AlGaSb₂ [P4̄m2, No. 115], substitutional Cd impurity at the Al site (CdAl), an ordered alloy / r2SCAN+rVV10 with HSE06 band edges (remark: this method missed its lab check) / most positive stable charge 0.00 e / lower limit of the stable charge states -1 e